Compound & Symmetry & Case & Theory & Remark & Result \\
\hline
indium gallium zinc oxide InGaZnO$_{4}$ & No. 10 & H–N complex (H$_{i}$–N$_{O}$), Ga and Zn ordered in rows, charge 0, Cs symmetry, atom: the defect's N, with 1 H, 2 Ga and 1 Zn as neighbours & r2SCAN meta-GGA & - & largest eigenvalue of the on-site force-constant matrix (all other atoms held fixed) 46.1 eV/Å²; self-force constant along the middle principal axis with the rest of the lattice frozen 23.0 eV/Å²; on-site force constant along the softest direction (all other atoms fixed) 17.2 eV/Å² \\
the gas-phase dissociation MeCH=NH⁺ → CH3CHN⁺ (rearranged) + H & - & parent molecule: ethanimine & ωB97M-V//ωB97X-D3(BJ) & not checked against measurements & dissociation energy (T = 0 K) 0.82 eV \\
pristine (100) surface of TiN & - & reaction Mo(PhEt)2 → C16H19Mo* + H* (by C-H scission, on the surface's metal atoms; Mo(PhEt)2 = bis(ethylbenzene)molybdenum) at a full inhibitor layer of butanethiol (bound by BuSH → C4H9S* + ½ H2; 5.6 per nm²), lateral cell area 1.78 nm², under 10 Pa of gas & transition-state theory on rev-vdW-DF2//r2SCAN+rVV10 & not checked against measurements; a structure isn't fully relaxed; from a constrained structure, not a true saddle; its electronic state is in doubt; the final products' energy is unknown; the inhibitors move aside, over an unknown barrier; the reference layer relaxed to a lower form; with estimated vibrations & log10 of the net rate per site in s⁻¹ at 150 °C, ignoring competing reactions -50.3; log10 of the net rate per site in s⁻¹ at 250 °C, ignoring competing reactions -41.0; log10 of the net rate per site in s⁻¹ at 350 °C, ignoring competing reactions -34.7 \\
the aqueous reaction Si(CH3)3(NHSi(OH)3) + H2O → Si(CH3)3(NH2) + Si(OH)4 & - & undissociated molecules at 1 mol/L in pure water, no explicit solvent & PBE0-D3(BJ)/SMD//B3LYP-D4 & checked against only a few measurements & ΔG of reaction (25 °C) -32.1 kJ mol⁻¹ \\
bare m-HfO$_{2}$($\bar{1}$11) surface & - & Si atom (in C3H9Si; bonded to 3 C, and to O of the surface) of the adsorbed product of the step SiMe3(NMe2) → SiMe3* + NMe2*, areal coverage of 0.76 per square nanometer & PBEsol ΔSCF on r2SCAN+rVV10 geometries & its lab check passed, but had no case like this; the product may have lower forms & Si 2p3/2 core-electron binding energy (CEBE) from the adsorbate-free substrate's vacuum level on a scale anchored to one measured line 106.01 eV \\
dysprosium oxide Dy$_{2}$O$_{3}$ & No. 206 & P-for-O substitution, Δμ$_{i}$ = 0 for all elements, relative to the elemental phases & rev-vdW-DF2 with HSE06 band edges & the guest's 4f shell is frozen; not checked against measurements & defect formation energy with E$_{F}$ halfway between the VBM and CBM 6.62 eV; most stable charge state with the Fermi level at midgap 1 e \\
perovskite SrZrO3 & - & (111) film at -2% biaxial strain, space group P21/c & HSE06 on r2SCAN+rVV10 geometries & not checked against measurements & calculated band gap 5.41 eV \\
clean platinum (111) surface & - & ethanol adsorbed, in-plane cell area 1.07 nm² & RPBE//r2SCAN+rVV10 & not checked against measurements; its electronic state is in doubt & molecular adsorption energy (negative if bound) 0.17 eV \\
Br-terminated Si(100)-(2×1), one Br per dimer atom & - & etch step (*Si)2(*SiBr)SiBr + HBr(g) → (*Si)2SiBr2 + *SiHBr (HBr breaking the Si-Si dimer bond), 1.18 nm² slab cell & transition-state theory on HSE06-D3(BJ)//r2SCAN+rVV10 & r2SCAN+rVV10 missed its lab check on barriers & log10 of the rate in s⁻¹ at which a free site reacts over the barrier with the gas at 1 Torr, 25 °C -28.0; log10 of the rate in s⁻¹ at which a free site reacts over the barrier with the gas at 1 Torr, 250 °C -14.9; log10 of the rate in s⁻¹ at which a free site reacts over the barrier with the gas at 1 Torr, 600 °C -7.8; log10 k (k in s⁻¹) at 25 °C, starting from the adsorbed state -22.6; log10 k (k in s⁻¹) at 250 °C, starting from the adsorbed state -8.2 \\
gallium zinc oxide (amorphous, 1 Ga per 1 Zn) & - & Ga atom (neighbours O at 1.78, 1.83 and 1.87 Å; nearest metal Ga at 2.83 Å; 2.29 Å from the defect) at an O vacancy holding one H (charge 0; as H on metal; the missing O was bonded to 2 Ga and 1 Zn; nearest metals Zn at 1.9 Å, Ga at 1.9 Å, Ga at 2.3 Å, Zn at 3.3 Å and Ga at 3.3 Å) & HSE06 on r2SCAN geometries & not checked against measurements; a learned potential made the glass; this method's Ga and In couplings were 30 to 70% too small in two measured radicals; the isotropic part lacks core polarization; this form is never the stable one in HSE06 & ⁶⁹Ga isotropic hyperfine coupling constant 523 MHz; principal ⁶⁹Ga hyperfine coupling constant of smallest magnitude 471 MHz; principal ⁶⁹Ga hyperfine coupling constant of intermediate magnitude 473 MHz; gallium-69 principal hyperfine parameter A of largest magnitude 626 MHz \\
a-Al$_{2}$O$_{3}$ (7.2 OH/nm²) & - & surface O atom (bonded to H and 2 Al; donating an H bond to O; 2.5 Å below the adsorbate-free surface's top heavy atom) beside intact adsorbed SiHCl3, areal coverage of 0.90 per square nanometer & r2SCAN+rVV10 & one small patch, and a learned potential made the glass; the surface is metastable, as it has a lower form; at best metastable, as a reacted form is lower; a bond of the surface opens & interatomic distance between bonded O and H atoms 1.01 Å; smallest bond length d(O–Al) 1.79 Å; largest bond length d(O–Al) 1.80 Å; H···A contact length of the donated hydrogen bond (A = O) 1.62 Å \\
the reaction SiH4* → SiH3* + H* on Mo(110) precovered with 10.7 O per nm² & - & 1.12 nm² cell & harmonic transition-state theory on rev-vdW-DF2 & this method missed its lab check on clean surfaces' barriers; an adsorbed state may be short-lived; it may split as it lands; the layer has a lower arrangement that the search missed & 200 °C forward rate constant, log10(k/s⁻¹) 7.5; 300 °C forward rate constant, log10(k/s⁻¹) 8.3; 400 °C forward rate constant, log10(k/s⁻¹) 8.9 \\
Si–O scission (cluster: Si(CH$_{3}$)$_{2}$(OH)-OSiH$_{3}$, model for: low-k SiCOH, etchant: aq. HF with H$_{3}$O⁺) & - & microsolvated by 3 additional H2O, c(preassociated etchant) = 1 mol/L, direct path without an adduct & r2SCAN-D4/SMD//B3LYP-D4 & this method missed its lab check; the change with temperature is unreliable & log10 of the pseudo-first-order Eyring rate constant per bond in s⁻¹ at 80 °C and 1 mol/L preassociated etchant -0.5 \\
the reaction CH2CC* + O* → CHCC* + OH* on Ru(10-11) & - & - & harmonic transition-state theory on optB88-vdW//rev-vdW-DF2 & the same calculation in rev-vdW-DF2 missed its lab check on barriers & log10 of the forward reaction rate per site in s⁻¹ at unit coverages and 200 °C -4.0; log10 of the forward reaction rate per site in s⁻¹ at unit coverages and 300 °C -1.0; log10 of the forward reaction rate per site in s⁻¹ at unit coverages and 400 °C 1.2; log10 of the reverse rate constant in s⁻¹ at 300 °C, per site at unit coverages 1.9 \\
4H-SiC (space group P6₃mc) in which Ge replaces 2.08% of the Si atoms (1.0×10²¹ cm⁻³) & - & periodic array of neutral dopants, site beside 4 C (hexagonal), at the undoped r2SCAN lattice, site symmetry 3m & r2SCAN meta-GGA & not checked against measurements; another form is close in energy, and other methods may prefer it & average distance from Ge to its nearest neighbors 1.960 Å; shortest Ge nearest-neighbor distance 1.958 Å; maximum nearest-neighbor (NN) distance d$_{max}$ of Ge 1.966 Å; displacement of the Ge atom from its ideal lattice site 0.00 Å; mean radius R$_{1}$ of the replaced atom's first coordination shell in the dopant-free host 1.888 Å; mean linear eigenstrain of the cell 0.103 % \\
aqueous etch step in which H2O, aided by ethylenediamine (en), breaks the Si-O bond of the SiO$_{2}$ model cluster Si(OSiH$_{3}$)F$_{2}$-OSiH$_{3}$ & - & 3 added explicit waters, c(etchant) = 1 mol/L, along the associative path & ωB97M-V/C-PCM//B3LYP-D4 & this method missed its lab check & Gibbs free energy change at 25 °C on going from the separated reactants to transition state 4 (breaking of the Si-O bond) 25.5 kJ mol⁻¹; Gibbs free energy of the product complex relative to the separated reactants at 25 °C 0.4 kJ mol⁻¹ \\
otherwise H-covered GaN(0001) & - & reaction NH2* + H* → NH3(g) (recombinative desorption) at two neighbouring top atoms (In-NH2 and Ga-H), H on three top atoms in four, 1.05 nm² cell & transition-state theory on r2SCAN+rVV10 & this method missed its lab check on barriers; the products lie above the transition state; the surface rearranged as it relaxed & lg(k/s⁻¹) at 700 °C 3.8; lg(k/s⁻¹) at 900 °C 5.5; lg(k/s⁻¹) at 1100 °C 6.8 \\
Si$_{0.5}$Ge$_{0.5}$(100)-(2×1), with one F on each dimer atom & - & etch step F2(g) → F (on a further Ge and a further Si) + F (on the site's own Si), with the surface's Ge-Si parted (the first reaction of F2 near the Si-Ge dimer bond of (*Ge)2(*GeF)SiF), Ge site, starting bonds (Å): F 1.74, Si 2.40, Si 2.41, Si 2.46, cell 1.22 nm² & r2SCAN+rVV10 & not checked against measurements; one random arrangement of the alloy & ΔE$_{ads}$ before reaction (negative if bound) -0.22 eV; reaction energy with the separated reactants as the zero of energy -6.94 eV \\
dissociation of an isolated FCO molecule into CO and F⁻ upon capture of a free electron & - & - & r2SCAN-D4//ωB97X-D3(BJ) & not checked against measurements & thermochemical onset at 0 K -1.35 eV \\
α-quartz SiO2 & P3221 & B on Si's site next to Ge on Si's site, charge 0, spin 1/2, about C1 symmetry, nucleus: B with 3 O at 1.37 Å, part of the defect, 2.31 Å from the atom with the most spin & r2SCAN on HSE06 geometries & in a test radical the isotropic part was over 25% off the all-electron value & ¹¹B Fermi contact term A$_{iso}$ -0.73 MHz; axial part b of the boron-11 hyperfine tensor (where A∥ = a + 2b) 1.40 MHz \\
Cl_O in amorphous In-Ga oxide (In:Ga = 2:1) & - & O site originally coordinated by two Ga at 1.87 and 1.89 Å and two In at 2.41 and 2.47 Å & HISS & a learned potential made the glass; not checked against measurements; one site in one model & E$_{c}$ − ε(+/-) -0.40 eV \\
substitutional P at the Mo site 2.3 Å below the Mo/Si-terminated (110) surface of tetragonal MoSi$_{2}$ & - & off-site relaxation of P & RPBE on rescaled rev-vdW-DF2 geometries & the same calculation in rev-vdW-DF2 missed its lab check on pure metals; metastable, as a structure with a displaced host atom lies lower & substitution energy of P for Mo (P referenced to gas-phase PH$_{3}$ minus 3/2 H$_{2}$, Mo to solid Mo) 3.69 eV; E$_{seg}$ (vs. equivalent site 4.6 Å deep, negative when this site is preferred) -1.02 eV \\
gas-phase reaction GaF3(NH3) → GaF3 + NH3 & - & - & a collision-limit estimate on PBE0-D3(BJ) & not checked against measurements & upper-bound log10 k(p→∞) at 200 °C, with k in s⁻¹ 0.3; upper-bound log10 k(p→∞) at 300 °C, with k in s⁻¹ 3.2; upper-bound log10 k(p→∞) at 400 °C, with k in s⁻¹ 5.3 \\
the gas-phase reaction AlEt3(NCMe) → AlEt3 + MeCN & - & NCMe: acetonitrile & ωB97M(2)//PBE0-D3(BJ) & this method missed its lab check & bond dissociation enthalpy at 298 K 73.1 kJ mol⁻¹ \\